{"formula": "BaTl2S2", "sg": "R-3m", "case": "Zn substituting for Tl, 1 in 14", "xc": "r2SCAN+rVV10", "cell spin magnetic moment [μ_B]": 1}
{"formula": "chalcopyrite CdGeP2", "case": "Fe_Cd defect, 1-in-8 replacement", "xc": "HSE06", "a [Å]": 5.737, "lattice parameter c [Å]": 10.80, "average distance from the impurity site to the 4 nearest atoms [Å]": 2.442, "lattice volume change on a per-atom basis [%]": -1.266}